DFT results

r²SCAN run on Cu3Ni3Sb2 [Fmmm] finished: calculated energy band gap = 0.0 eV